Calculated properties

compound; symmetry; system; method; remark; ionization energy [eV]
In5P2AsSb2; R3m, No. 160; (11-20) slab, slab thickness = 8.7 Å; HSEsol; -; 5.24
InAl3As4; Cm; (010) surface, 10.2 Å film; HSE06@PBE; -; 5.66
SrBiS2F; P4/nmm; sheet, 1 layer; DFT (LDA); -; 5.42
GaInSb2; P3m1; (11-20) surface, 9.1 Å film; DFT (PBE); -; 4.76
zinc monoselenide; -; (10-10) slab, approximately 14 Å thick, with Te on the outermost Se sites; DFT (PBE); -; 4.72
RbLuOS; R3m, No. 160; (11-20) slab, slab thickness = 5.5 Å; DFT (PBE); -; 4.20
orthorhombic calcium manganese oxide; -; (100) slab, slab thickness = 5.4 Å; DFT (r2SCAN); not the ground state; 5.79
InGaP2; P3m1, No. 156; (11-20) slab, slab thickness = 4.0 Å; DFT (PBEsol); -; 5.69
CaCd2As2; P-3m1; (11-20) surface, 6.7 Å film; BLYP; -; 4.18
Y2ScGaN4; R3m; (11-20) surface, 6.6 Å film; DFT (PBE); -; 3.34
Bi2Sb2SeTe5; C2/m, No. 12; freestanding sheet, 3-layer; HSE06@PBE; -; 5.03
AgCuIn2S4; I-4, No. 82; (100) slab, slab thickness = 11.2 Å; DFT (PBEsol); -; 5.13
In2TeSe; P3m1; sheet, 2 layers; rev-vdW-DF2; -; 5.38
rock-salt sodium bromide; Fm-3m, No. 225; (110) slab, slab thickness = 10.6 Å; PBE+D4; -; 5.88
ZrO2; -; (100) film, about 9 Å thick, with Hf for the outermost Zr; DFT (PBEsol); -; 5.24
rhombohedral cadmium metastannate; -; (11-20) slab, slab thickness = 5.5 Å; DFT (PBE); -; 6.60